the reaction Al(CH3)3* → Al(CH3)2* + CH3* on Rh(211) precovered with 1.7 acac per nm², 1.78 nm² cell, acac: acetylacetonate by rev-vdW-DF2 (remark: this method missed its lab check on clean surfaces' barriers; an adsorbed state may be short-lived; it may split as it lands; only an estimate, as no saddle converged) -> E_TS − E_IS, with the adsorbed reactant as initial state 0.29 eV
reaction AlH3(N(CH3)3)* → AlH2(N(CH3)3)* + H* on Al-terminated Al3Ti(110) precovered with 17.1 Al per nm², 1.4 nm² cell by r2SCAN+rVV10//rev-vdW-DF2 (remark: the same calculation in rev-vdW-DF2 missed its lab check on clean surfaces' barriers; the saddle has no imaginary mode on a rigid slab) -> E_TS − E_IS, with the adsorbed reactant as initial state 0.32 eV, transition-state energy relative to the gas-phase reactant -0.82 eV, change in transition-state energy from the clean surface, with both energies relative to the gas 0.79 eV
reaction Pt(CH3)2(CO)2* → Pt(CH3)2(CO)* + CO* on Si-terminated PtSi(011) (axes b < a < c) precovered with 17.7 Pt per nm², 1.58 nm² cell by RPBE//rev-vdW-DF2 (remark: an adsorbed state may be short-lived; it may split as it lands) -> E_TS − E_IS, with the adsorbed reactant as initial state 0.10 eV
the reaction Ru(Me-amd)2(CO)2* → Ru(Me-amd)2(CO)* + CO* on Ru(10-15) precovered with 5.9 Al per nm², 1.69 nm² cell, Me-amd: N,N'-dimethylacetamidinate by optB88-vdW//rev-vdW-DF2 (remark: the same calculation in rev-vdW-DF2 missed its lab check on clean surfaces' barriers; only an estimate, as no saddle converged; further bonds break past the saddle) -> E_TS − E_IS, with the adsorbed reactant as initial state 0.39 eV, transition-state energy relative to the gas-phase reactant -3.86 eV
reaction Co(iPr-amd)* → Co(CH3CH(CH3)NC(CH2)NCH(CH3)CH3)* + H* on Co/Si-terminated CoSi2(110), iPr-amd: N,N'-diisopropylacetamidinate by r2SCAN+rVV10//rev-vdW-DF2 (remark: the same calculation in rev-vdW-DF2 missed its lab check; a much lower path may exist) -> E_TS − E_IS, with the adsorbed reactant as initial state 1.68 eV
the reaction CH3NC(CH3)NCH* → CH2NC(CH3)NCH* + H* on Al/Ru-terminated RuAl(110) by optB88-vdW//rev-vdW-DF2 (remark: the same calculation in rev-vdW-DF2 missed its lab check) -> E_TS − E_IS, with the adsorbed reactant as initial state 0.80 eV
TiSi2(111) surface reaction TiF4* → TiF3* + F* (C54 structure, Si-terminated slab, 5.9 at./nm² of preadsorbed I), 1.36 nm² cell by optB88-vdW//rev-vdW-DF2 (remark: the same calculation in rev-vdW-DF2 missed its lab check on clean surfaces' barriers; the layer has a lower arrangement that the search missed; the surface itself rearranges; a lower path, on which other bonds change too, may exist; DFT didn't follow the whole path) -> E_TS − E_IS, with the adsorbed reactant as initial state 1.78 eV, transition-state energy relative to the gas-phase reactant 1.37 eV, change in transition-state energy from the clean surface, with both energies relative to the gas 1.56 eV
the reaction Co(acac)2* → Co(CH3C(O)CHC(CH2)O)(acac)* + H* on Co/Si-terminated CoSi(100) precovered with 20.5 Co per nm², 1.56 nm² cell, acac: acetylacetonate by RPBE//rev-vdW-DF2 (remark: may include the slab's own magnetism) -> E_TS − E_IS, with the adsorbed reactant as initial state 0.81 eV, transition-state energy relative to the gas-phase reactant 0.64 eV, change in transition-state energy from the clean surface, with both energies relative to the gas 0.01 eV
HCHO* → HCO* + H* on Mo(110) precovered with 2.9 (CH3)3CN/nm², 1.75 nm² cell by optB88-vdW//rev-vdW-DF2 (remark: the same calculation in rev-vdW-DF2 missed its lab check on clean surfaces' barriers) -> E_TS − E_IS, with the adsorbed reactant as initial state 0.38 eV, reverse reaction barrier with respect to separately adsorbed products 0.76 eV
the reaction CHCHNH* → CHCHN* + H* on Al-terminated NiAl(100) by r2SCAN+rVV10//rev-vdW-DF2 (remark: the same calculation in rev-vdW-DF2 missed its lab check) -> E_TS − E_IS, with the adsorbed reactant as initial state 1.48 eV
the reaction N2O* → NO* + N* on Ir(111) precovered with 7.8 Cl per nm², 1.03 nm² cell by RPBE//rev-vdW-DF2 (remark: the search may have missed a lower arrangement of the layer; an earlier saddle may be higher) -> E_TS − E_IS, with the adsorbed reactant as initial state 1.70 eV, transition-state energy relative to the gas-phase reactant 1.76 eV
the reaction SiF3N(CH3)2* → N(CH3)2* + SiF3* on Si-terminated Mo5Si3(110) by r2SCAN+rVV10//rev-vdW-DF2 (remark: the same calculation in rev-vdW-DF2 missed its lab check; DFT didn't follow the whole path) -> E_TS − E_IS, with the adsorbed reactant as initial state 0.30 eV, transition-state energy relative to the gas-phase reactant -0.21 eV
the reaction SiH3N(CH3)2* → SiH2N(CH3)2* + H* on Mo/Si-terminated tetragonal MoSi2(110) by rev-vdW-DF2 (remark: this method missed its lab check) -> E_TS − E_IS, with the adsorbed reactant as initial state 0.21 eV, transition-state energy relative to the gas-phase reactant -1.59 eV
reaction Ni(EtCp)2* → Ni(cyclo[C(CHCH3)CHCHCHCH])(EtCp)* + H* on Ni/Si-terminated NiSi(111) precovered with 2.6 N(CH3)2 per nm², 1.54 nm² cell by r2SCAN+rVV10//rev-vdW-DF2 (remark: the same calculation in rev-vdW-DF2 missed its lab check on clean surfaces' barriers) -> E_TS − E_IS, with the adsorbed reactant as initial state 1.12 eV, change in transition-state energy from the clean surface, with both energies relative to the gas 0.73 eV
reaction Me-amd* → CH3CNCH3* + CH3N* on Al-terminated Ni2Al3(10-11), Me-amd: N,N'-dimethylacetamidinate by optB88-vdW//rev-vdW-DF2 (remark: the same calculation in rev-vdW-DF2 missed its lab check) -> E_TS − E_IS, with the adsorbed reactant as initial state 0.51 eV
formation of SiH3* and iPr-AMD* from SiH3N(C(CH3)(NCH(CH3)2))(CH(CH3)2)* on δ-Ni2Si(100) terminated by nickel (unit cell edges b < a < c), iPr-amd: N,N'-diisopropylacetamidinate by rev-vdW-DF2 (remark: this method missed its lab check; a lower, chelated state may have been missed; it probably has a faster way to split) -> E_TS − E_IS, with the adsorbed reactant as initial state 1.00 eV